PBE0-D3(BJ)//ωB97X-D3(BJ) predicts that gaseous RuOCl3 (name: trichlorooxoruthenium) (remark: not checked against measurements) has a vertical ionization energy of 9.87 eV, an adiabatic ionization energy of 9.67 eV, a vertical electron affinity of 3.36 eV, an adiabatic electron affinity of 3.73 eV and an anion vertical detachment energy of 3.93 eV.

optB88-vdW//rev-vdW-DF2 predicts that MoNI2* → MoNI* + I* on the Mo/N-terminated β-Mo2N(001) surface (remark: the same calculation in rev-vdW-DF2 missed its lab check; the saddle has no imaginary mode on a rigid slab) has an activation barrier from the adsorbed reactant of 0.01 eV.

RPBE//rev-vdW-DF2 predicts that breakdown of Ti(NH3)I2 already adsorbed on N/Ti-terminated TiN(100) into TiI2* and NH3* (remark: this method puts whole depositions too far uphill) has a reaction energy (each species adsorbed separately) of 0.17 eV.

r²SCAN predicts that an In atom (bonded to 6 O at 2.09 to 2.36 Å) in amorphous oxide of In and Zn in the atomic ratio 1:2 (quenched, defect-free, sample ID 1) (remark: such values missed their lab check, which had only other elements; a learned potential made the glass) has a quadrupole coupling C_Q of ¹¹⁵In of 268 MHz and a field-gradient asymmetry η of 0.73.

r2SCAN+rVV10 predicts that a free-standing (001) film of 6 cation layers cut from θ (C2/m) Al2O3 (indexed on a 11.8 × 2.9 × 5.6 Å cell, 2×1 cell, with 2 H2O taken up on each face per 34 Å² cell) (remark: this method missed its lab check) has a surface energy (mean of both faces, relative to the crystal and free H2O at 0 K) of -0.17 J/m² and an energy change from the bare film (per H2O taken up, negative if favorable) of -3.087 eV.

transition-state theory on rev-vdW-DF2//r2SCAN+rVV10 predicts that the reaction N-H* + Hf(NMe2)4 → N-Hf(NMe2)3* + HNMe2 (Hf(NMe2)4 = tetrakis(dimethylamido)hafnium) at a full inhibitor layer of acetylacetone (enol) (bound by Hacac + NH2* → C5H7O2* + NH3; 3.4 per nm²), less one molecule per cell, on a-Si3N4 with 4.3 NH2/nm² and 4.3 NH/nm² (supercell area 1.16 nm², p_gas = 10 Pa) (remark: not checked against measurements; its edge-sharing tetrahedra may be unusually reactive; one patch of a glass that a learned potential made; the slab has a lower form; with estimated vibrations) has a Arrhenius activation energy of the reaction from the adsorbed state (250 °C) of 2.33 eV, a log10 of the rate constant of the reaction from the adsorbed state in s⁻¹ (250 °C) of -9.3, a log10 of the reverse rate constant in s⁻¹ (250 °C) of 10.0 and a log10 of the reaction probability per collision (250 °C) of -24.8.

HSE06+D3(BJ)//r2SCAN+rVV10 gives a single Co adatom on 4H-SiC(0001), with one H on each top Si atom (remark: the same calculation in r2SCAN+rVV10 missed its lab check on metal adatoms) an adsorption energy from the free atom (negative if bound) of -1.581 eV.

r²SCAN gives an O atom (bonded to 2 In and 1 Zn; 2.97 Å from the defect) at an O vacancy (charge +2; the missing O was bonded to 1 In, 2 Ga and 1 Zn; nearest metals Ga at 1.9 Å, Ga at 2.0 Å, Zn at 2.1 Å, In at 2.5 Å and Zn at 3.7 Å) in amorphous InGaZnO4 of low density (5.24 g/cm³) (remark: such values missed their lab check; a learned potential made the glass; includes a lasting rearrangement of the glass) a quadrupole coupling C_Q of ¹⁷O of 4.15 MHz and a field-gradient asymmetry η of 0.53.

harmonic transition-state theory on RPBE//rev-vdW-DF2 predicts that cleavage of bromine from surface-bound SiBr3CH3, with SiBr2CH3 and Br both staying adsorbed, on NbSi2(10-12) terminated by silicon (remark: the surface itself rearranges; the reactant is unbound in this method, so this means little) has a log10 of the forward rate constant in s⁻¹ (200 °C) of 6.8, a log10 of the forward rate constant in s⁻¹ (300 °C) of 7.8 and a log10 of the forward rate constant in s⁻¹ (400 °C) of 8.5.

PBEsol ΔSCF on r2SCAN geometries predicts that a native N interstitial in wurtzite GaN (charge -1, atom: N with 1 N at 1.45 Å and 2 Ga at 1.82 Å, bonded to the defect's own N) (remark: such values missed their lab check) has a core-level N 1s binding-energy shift (relative to the perfect crystal) of -1.12 eV.

r²SCAN predicts that an O atom (bonded to 4 In; 2.89 Å from the defect) at an O vacancy holding one H (charge +1; as H on metal; the missing O was bonded to 3 In; nearest metals In at 2.2 Å, In at 2.2 Å, In at 2.3 Å, In at 3.8 Å and In at 3.8 Å) in amorphous In2O3 (remark: not checked against measurements; a learned potential made the glass; without the cell's charged background, about 0.2 eV higher per unit of positive charge; with the core hole its sign may differ) has an initial-state O 1s binding-energy shift (relative to its element's mean in the defect-free film) of 0.65 eV and an initial-state O 1s binding-energy shift (relative to the same atom without the defect) of -0.01 eV.

PBE0-D3(BJ) predicts that the gas-phase reaction VCl3(OiPr) → VCl3 + OiPr (remark: not checked against measurements) has a bond dissociation enthalpy at 298 K of 314.1 kJ/mol and a reaction entropy at 298 K and 1 bar of 182 J/(mol K).

PBEsol ΔSCF on r2SCAN+rVV10 geometries predicts that an N atom (bonded to 2 C, and to Rh of the surface) of intact adsorbed pyridine on bare Rh(111) (coverage 1.01 per nm²) (remark: not checked against measurements) has a core-level N 1s binding-energy shift (relative to N bonded to 2 C in gaseous pyridine, after adding the adsorbate-free surface's work function) of -1.49 eV.

r2SCAN + harmonic transition-state theory predicts that interstitial C (C_i) diffusion in OsAl (#221) (CH4 and H2 partial pressures of 1 bar each, dilute-solution approximation, compound formation neglected) (remark: not checked against measurements) has a log10 of the permeability in atoms/(m s) (100 °C) of -30.6, a log10 of the permeability in atoms/(m s) (400 °C) of -4.6 and a log10 of the permeability in atoms/(m s) (800 °C) of 7.7.

PBEsol ΔSCF on r2SCAN+rVV10 geometries gives a Si atom (bonded to 4 O) of gaseous tris(tert-butoxy)(hydroxy)silane (Si(OH)(OtBu)3) (gas phase, single molecule) a core-level Si 2p3/2 binding energy (from the vacuum level, calibrated to one measured line) of 107.34 eV and a core-level Si 2p3/2 binding-energy shift (relative to Si bonded to 4 H in gaseous SiH4) of 0.24 eV.

rev-vdW-DF2 gives CO on Al-terminated θ-CuAl2(001) (remark: this method missed its lab check on binding energies) a harmonic free energy of adsorption at 10 Pa (200 °C) of 0.41 eV, a harmonic free energy of adsorption at 10 Pa (300 °C) of 0.66 eV and a harmonic free energy of adsorption at 10 Pa (400 °C) of 0.91 eV.

HSE06 on r2SCAN+rVV10 geometries gives cerium-doped Hf0.5Zr0.5O2, antipolar orthorhombic phase (Pbca), dopant concentration 18.8% of cation sites (unstressed, disorder represented by a single Hf13Zr13Ce6O64 quasirandom cell) (remark: not checked against measurements) a computed band gap (counting any defect levels) of 3.89 eV.

transition-state theory on rev-vdW-DF2//r2SCAN+rVV10 predicts that the reaction PHC(CH3)3* → PC(CH3)3* + H* (decomposition of an adsorbed fragment; the group's H moves to a surface Si atom that is three or more bonds from its site, and its P atom bonds to a surface Si atom that is two bonds from its site) at the two atoms of one dimer (Si-PHC(CH3)3 and Si-H) on otherwise clean Si(001)-2×1 (2.36 nm² cell) (remark: r2SCAN+rVV10 missed its lab check on barriers) has a log10 of the rate constant of crossing the barrier in s⁻¹ (400 °C) of 6.5, a log10 of the rate constant of crossing the barrier in s⁻¹ (600 °C) of 8.0, a log10 of the rate constant of crossing the barrier in s⁻¹ (800 °C) of 8.9 and a log10 of the rate constant of crossing the barrier in s⁻¹ (1000 °C) of 9.5.

r2SCAN+rVV10//rev-vdW-DF2 gives CH3C(CH3)N/NiSi2(111) (Si-terminated) (remark: the same calculation in rev-vdW-DF2 missed its lab check) a formation energy (against CH4(g), NH3(g) and H2(g)) of 2.55 eV.

r2SCAN+rVV10 with HSE06 band edges gives interstitial N in 2H-WSe2 (P63/mmc) (in the growth that favours it most, with chemical potentials relative to the elements of -1.03 eV for N) (remark: not converged with the cell's size; a lower state may be missing; not checked against measurements) a formation energy with Fermi level at valence band top (charge +1) of 3.32 eV.

optB88-vdW on rev-vdW-DF2 geometries predicts that an ordered monolayer of the phosphonic acid C18H39O3P (R-PO(OH)2 → RPO3H* + H*, R = octadecyl, H* on a surface anion) on bare rutile SnO2(110) (remark: this kind of calculation missed its lab check; sensitive to the slab's thickness; at one density or more, not every molecule is bonded to the surface; at one density or more, protons moved, so the layer isn't quite the equation's product; at one density or more, a proton has passed between the heads, so the equation gives their average form) has a packing density with the lowest energy per molecule (out of 2.33, 3.11 and 4.66) of 2.33 molecules/nm².

r2SCAN-D4//PBE0-D3(BJ) predicts that the gas-phase reaction Bi(vinyl)Cl2 → BiCl2 + vinyl (remark: not checked against measurements) has a bond dissociation enthalpy at 298 K of 216.0 kJ/mol.

a mean-field microkinetic model on rev-vdW-DF2 (worse than guessing on published processes) gives the thermal ALD cycle RuO4 / purge / NH3 / purge for Ru on Ru(10-11) (doses: 10 Pa for 2 s then 100 Pa for 10 s, with 5 s purges) (remark: this model missed its lab check; self-limited growth; the precursor alone deposits more if its residues can form a compound) a net Ru growth per cycle (400 °C) of 3.4 atoms/nm².

r²SCAN predicts that Sn diffusion by exchange with a vacancy in TiAlN2 (#141) (alloy with ordered site occupancy, diffusing atom at a N lattice site, forming a pair with a missing N atom) has a Bader charge of Sn (in the lowest state) of -1.93 e, a magnetic moment of Sn (in the lowest state) of 0.0 μB, a relaxation volume (in the lowest state) of 24.7 Å³, a shortest Sn-Al distance (in the lowest state) of 2.27 Å, a shortest Sn-Ti distance (in the lowest state) of 2.39 Å and a shortest Sn-N distance (in the lowest state) of 2.85 Å.

HSE06 + Boltzmann transport with a constant mean free path gives HfMo2 (#194) (relaxed using the r2SCAN functional) (remark: the same calculation in r2SCAN missed its lab check) an ordinary weak-field Hall coefficient at 295 K (negative if electron-like) (field along a) of -3.71 ×10⁻¹⁰ m³/C, an ordinary weak-field Hall coefficient at 295 K (negative if electron-like) (field along c) of 5.75 ×10⁻¹⁰ m³/C and an ordinary weak-field Hall coefficient at 295 K (negative if electron-like) (averaged over directions) of -0.556 ×10⁻¹⁰ m³/C.

transition-state theory on ωB97M-V//PBE0-D3(BJ) predicts that the gas-phase reaction Ge(OEt)2 → Ge(OH)(OEt) + C2H4 (remark: not checked against measurements) has a log10 of the high-pressure rate constant in s⁻¹ (200 °C) of -16.1, a log10 of the high-pressure rate constant in s⁻¹ (300 °C) of -10.9 and a log10 of the high-pressure rate constant in s⁻¹ (400 °C) of -7.2.

r2SCAN+rVV10 gives an F atom (in F2N; bonded to N; one of 2 alike) of reacted NF3 (split into CH3F2N (with CH3 from the slab, with no bond to the surface) and F (on Si)) on CH3-capped (101) facet of SiO2 in the α-cristobalite phase with 4.9 Si–CH3 bonds per nm² (surface coverage 0.61 nm⁻²) (remark: other products may be lower) a bond length F-N of 1.41 Å and a height above the adsorbate-free surface's top heavy atom of 1.5 Å.

ωB97M-V/SMD//B3LYP-D4 with no outer waters predicts that [In(C6H4O2)(H2O)4]+ in water (octahedral, singlet, ligand bound by 2 phenolic O; ligand, in any protonation state: catecholate) has a HOMO energy of -7.536 eV, a LUMO energy (may be a diffuse state) of 0.086 eV, a continuum solvation energy of -461.4 kJ/mol and a dipole moment (about the center of mass) of 21.34 D.

transition-state theory on rev-vdW-DF2//r2SCAN+rVV10 predicts that the reaction O-ZnEt* + N2O → O-Zn(OEt)* + N2 (oxidant's insertion; following O-H* + ZnEt2 → O-ZnEt* + C2H6; the grafted Zn is bonded to one O and one OH of the surface) on hydroxylated wurtzite ZnO(0001) with 5.6 bridging OH/nm² (1.08 nm² slab cell) (remark: not checked against measurements; a structure isn't fully relaxed; the polar slab has an unscreened field) has a log10 of the rate of crossing the barrier in s⁻¹ (from the gas at 1 Torr, per free site, 100 °C) of -13.6, a log10 of the rate of crossing the barrier in s⁻¹ (from the gas at 1 Torr, per free site, 200 °C) of -10.1, a log10 of the rate of crossing the barrier in s⁻¹ (from the gas at 1 Torr, per free site, 300 °C) of -7.7, a log10 of the rate of crossing the barrier in s⁻¹ (from the gas at 1 Torr, per free site, 400 °C) of -6.0, a log10 of the rate constant of crossing the barrier in s⁻¹ (from the adsorbed state, 100 °C) of -6.1 and a log10 of the rate constant of crossing the barrier in s⁻¹ (from the adsorbed state, 200 °C) of -2.1.

detailed balance with unit sticking on optB88-vdW//rev-vdW-DF2 gives cyclo[CH(CH3)CH2CH2CH2CH2](ads) on Pt(111) (remark: the same calculation in rev-vdW-DF2 missed its lab check on binding energies) a log10 of the desorption rate constant in s⁻¹ (200 °C) of 7.2, a log10 of the desorption rate constant in s⁻¹ (300 °C) of 8.8 and a log10 of the desorption rate constant in s⁻¹ (400 °C) of 10.0.

rev-vdW-DF2 predicts that the band of the Mo-Cl stretch of Cl bonded to Mo (mixed with the skeletal bend at Mo bonded to C, Cl and two O; one mode per cell) at the reacting site after the step C-H* + MoO2Cl2 → C-MoO2Cl* + HCl on H-passivated diamond(111) with a single H on each top-layer C (lateral cell size 0.9 nm²) (remark: the product may have lower forms) has a harmonic wavenumber of 407 cm-1.

r2SCAN+rVV10 gives the reaction O-[C6H11]* + MoO2Cl2 → O-MoO2Cl* + [C6H11]Cl at a full inhibitor layer of 3-hexyne (bound by hexyne + H* → C6H11*; 2.7 per nm²), less one molecule per cell, on amorphous MoO3 with 4.1 OH per nm² (a model of molybdenum's native oxide) (1.46 nm² cell) (remark: not checked against measurements; one patch of a glass that a learned potential made) a reaction energy (from the separated reactants to the adsorbed products) of -0.30 eV and a reaction energy (from the separated reactants to the separated products) of 0.17 eV.